Simulation summary

At the TM level, a (111)-oriented surface of Cl6 Pt1 Tl2 (Fm$\bar{3}$m) (slab thickness = 22.4 Å) shows a computed electronic band gap of 1.93 eV.
According to WC, the (110) surface of Mg2Pd3Zn (P4/mmm) (4.2 Å film) has a computed electronic band gap of 0.00 eV.
At the WC level, Mo substituting for La in LaTaO4 (Cmc21) (1 in 4) shows a computed max. energy gap near E$_F$ of 2.203 eV and a computed HOMO-LUMO gap of 0.510 eV.
At the r²SCAN level, the (110) surface of ScIrCoIn (F-43m) (4.4 Å film) shows an average nearest-neighbor distance ⟨d$_{NN}$⟩ of 2.555 Å, a slab thickness d between the centres of the outermost atoms of 2.833 Å and a shortest nearest-neighbor distance of 2.499 Å.